At the HSE06 level, W2Si (P-3m1, no. 164) shows a computed band-gap energy of 0.0 eV.